With DD-PBE0 on HSE06 geometries, we obtain for the Cl_O-Ge_Zr complex in monoclinic zirconium dioxide [P21/c] (charge 0, spin 1/2, on the O site with 3 Zr at a mean 2.09 Å, about C1 symmetry, nucleus: Cl with 1 Ge at 2.43 Å, 2 Zr at 2.44 to 2.53 Å and 2 O at 2.71 to 2.72 Å, part of the defect, 2.43 Å from the atom with the most spin) (remark: this charge is never the stable one) a ³⁵Cl NQCC of -12.3 MHz and a Voronoi spin population of the atom of 0.094 electrons.
Calculations on Ca on Ga's site next to Cl on O's site in beta-Ga2O3 [C2/m] (charge +2, spin 1, on the Ga site with 4 O at a mean 1.84 Å and the O site with 3 Ga at a mean 1.91 Å, about C1 symmetry, nucleus: Cl with 2 Ga at 2.36 Å and 1 Ca at 2.60 Å, part of the defect, 3.13 Å from the atom with the most spin) with DD-PBE0 on HSE06 geometries yield a ³⁵Cl NQCC of 14.5 MHz and a Voronoi spin population of the atom of 0.007 electrons.
Calculations on a defect pair of a chlorine atom occupying a carbon lattice site and a vanadium atom occupying a silicon lattice site in 4H-silicon carbide (4H polytype, charge +1, spin 3/2, on the quasi-cubic site of C and the quasi-cubic site of Si, about Cs symmetry, nucleus: Cl with 3 Si at 2.24 to 2.55 Å and 1 V at 2.35 Å, part of the defect, 2.35 Å from the atom with the most spin) with PBEsol on HSE06 geometries yield a ³⁵Cl NQCC of 14.0 MHz and a Voronoi spin population of the atom of 0.076 electrons.
Calculations on the Cl_O-Zr_Al complex in alpha-aluminum oxide (charge +1, spin 1/2, about C1 symmetry, nucleus: Cl with 3 Al at 2.13 to 2.27 Å and 1 Zr at 2.39 Å, part of the defect, 2.39 Å from the atom with the most spin) with r2SCAN on HSE06 geometries yield a ³⁵Cl NQCC of 14.2 MHz and a Voronoi spin population of the atom of 0.051 electrons.